Computed values

ScMnFeCoC in Pmmm by r²SCAN → average DOS within approximately ±0.4 eV of the Fermi level 0.666 states/eV per atom, spin polarisation near the Fermi level -23.71 %, maximum local spin moment 2.145 Bohr magnetons